calcium copper sulfide (CaCu2S2) (space group P-3m1) was studied in r²SCAN, where its rms thermal displacement of Ca atoms parallel to c at 298 K equals 0.092 Å, its rms vibrational amplitude of calcium in a direction perpendicular to c at 298 K equals 0.088 Å, its rms thermal displacement of Cu atoms parallel to c at 298 K equals 0.125 Å, its rms vibrational amplitude of copper in a direction perpendicular to c at 298 K equals 0.129 Å, its rms thermal displacement of S atoms parallel to c at 298 K equals 0.086 Å and its rms vibrational amplitude of sulfur in a direction perpendicular to c at 298 K equals 0.086 Å. Within r²SCAN+rVV10, CsY(SeO3)Cl2 (space group P21/c) is found to have a root-mean-square displacement of cesium atoms along a at 298 K of 0.147 Å, a r.m.s. amplitude of vibration of cesium parallel to the b axis at 298 K of 0.233 Å, an rms thermal displacement of Cs atoms parallel to c at 298 K of 0.171 Å, a root-mean-square displacement of yttrium atoms along a at 298 K of 0.085 Å, a r.m.s. amplitude of vibration of yttrium parallel to the b axis at 298 K of 0.085 Å and an rms thermal displacement of Y atoms parallel to c at 298 K of 0.146 Å. Ba3Fe2TeO9 (space group P63mc) was studied in r²SCAN+U, where its rms thermal displacement of Ba atoms parallel to c at 298 K equals 0.087 Å, its rms vibrational amplitude of barium in a direction perpendicular to c at 298 K equals 0.079 Å, its rms thermal displacement of Fe atoms parallel to c at 298 K equals 0.066 Å, its rms vibrational amplitude of iron in a direction perpendicular to c at 298 K equals 0.070 Å, its rms thermal displacement of Te atoms parallel to c at 298 K equals 0.057 Å and its rms vibrational amplitude of tellurium in a direction perpendicular to c at 298 K equals 0.060 Å. ErAsSe (space group Pnma) was studied in r²SCAN, where its root-mean-square displacement of selenium atoms along a at 298 K equals 0.080 Å, its r.m.s. amplitude of vibration of selenium parallel to the b axis at 298 K equals 0.071 Å and its rms thermal displacement of Se atoms parallel to c at 298 K equals 0.072 Å. Within r²SCAN, B4TeO8 (space group C2/c) is found to have a root-mean-square displacement of boron atoms along a at 298 K of 0.063 Å, a r.m.s. amplitude of vibration of boron parallel to the b axis at 298 K of 0.058 Å, an rms thermal displacement of B atoms parallel to c at 298 K of 0.064 Å, a root-mean-square displacement of tellurium atoms along a at 298 K of 0.084 Å, a r.m.s. amplitude of vibration of tellurium parallel to the b axis at 298 K of 0.060 Å and an rms thermal displacement of Te atoms parallel to c at 298 K of 0.074 Å. Li7SbO6 (space group R3) was studied in r²SCAN, where its rms thermal displacement of Li atoms parallel to c at 298 K equals 0.110 Å, its rms vibrational amplitude of lithium in a direction perpendicular to c at 298 K equals 0.104 Å, its rms thermal displacement of Sb atoms parallel to c at 298 K equals 0.056 Å, its rms vibrational amplitude of antimony in a direction perpendicular to c at 298 K equals 0.059 Å, its rms thermal displacement of O atoms parallel to c at 298 K equals 0.081 Å and its rms vibrational amplitude of oxygen in a direction perpendicular to c at 298 K equals 0.079 Å. Within r²SCAN, BaYAgO3 (space group P21/m) is found to have a root-mean-square displacement of silver atoms along a at 298 K of 0.131 Å, a r.m.s. amplitude of vibration of silver parallel to the b axis at 298 K of 0.137 Å, an rms thermal displacement of Ag atoms parallel to c at 298 K of 0.093 Å, a root-mean-square displacement of barium atoms along a at 298 K of 0.110 Å, a r.m.s. amplitude of vibration of barium parallel to the b axis at 298 K of 0.091 Å and an rms thermal displacement of Ba atoms parallel to c at 298 K of 0.152 Å. Within r²SCAN, CuAuAl2O4 (space group P-6m2) is found to have an rms thermal displacement of O atoms parallel to c at 298 K of 0.061 Å and an rms vibrational amplitude of oxygen in a direction perpendicular to c at 298 K of 0.065 Å.